crystal & symmetry & case & theory & remark & result \\
\hline
GaBiO$_4$ & Cmmm & +2.25% shear, axes [100] and [001] & HSE06 & - & calculated electronic band gap 1.10 eV \\
chalcopyrite CdGeAs$_2$ & I-42d & -1.5% uniaxial strain parallel to [110] & r2SCAN & - & average lateral strain 0.449 % \\
In$_3$GaSbAs$_3$ & R3m & - & PBEsol & without LO-TO splitting & highest phonon wavenumber at q = 0 (without LO–TO splitting) 245 cm-1 \\
YIn4N5 & I-4m2 & - & LDA & - & near-Fermi-level density of states (DOS, window half-width ≈ 0.2 eV) 0.041 states/eV per atom \\